Computed values

Task: estimate the DFT-r2SCAN result for CaPt2GaPb (P4/nmm) (-2.4% biaxial (001) strain at constant perpendicular cell length) (remark: doubtful).
Answer: E(ε) − E(0) 15.31 meV atom⁻¹

Q: What does PET-MAD-S 1.6 (machine-learned potential) give for Zr7C3N4 (R-3m) (under uniaxial strain of -0.5% in the [11-20] direction)?
A: The E(ε) − E(0) is 0.388 meV atom⁻¹ and the σ_uniaxial (tensile > 0) is -1.858 GPa.

Task: estimate the SevenNet-l3i5 (machine-learned potential) result for YGeTaO6 (P312) (-1% (0001) biaxial strain).
Answer: E(ε) − E(0) 2.504 meV atom⁻¹ and average in-plane normal stress (+ tensile, − compressive) -3.171 GPa

Q: What does r2SCAN+rVV10 give for Ge2Sb4SeTe7 (Pm) (under +3.38% shear between [010] and [001])?
A: The E(ε) − E(0) is 1.839 meV atom⁻¹ and the τ is 0.552 GPa.

Q: What does PET-OMAD-S (machine-learned potential) give for Sc3InAl2N6 (Amm2) (under uniaxial strain of -2.4% in the [010] direction)?
A: The E(ε) − E(0) is 5.850 meV atom⁻¹ and the σ_uniaxial (tensile > 0) is -7.795 GPa.

Q: What does PET-OMAD-S (machine-learned potential) give for HfZrMo4O16 (C2) (-1% (001) biaxial strain)?
A: The E(ε) − E(0) is 1.486 meV atom⁻¹ and the average in-plane normal stress (+ tensile, − compressive) is -1.929 GPa.

Task: estimate the MACE-MPA-0 (machine-learned potential) result for Ni2MnSb (Pm-3m) (-3.6% (001) biaxial strain).
Answer: E(ε) − E(0) 11.68 meV atom⁻¹ and average in-plane normal stress (+ tensile, − compressive) -3.615 GPa

Task: estimate the DFT (LDA) result for Li2PtH6 (Fm-3m) (-1% uniaxial strain along [110]).
Answer: E(ε) − E(0) 0.222 meV atom⁻¹ and σ_uniaxial (tensile > 0) -0.757 GPa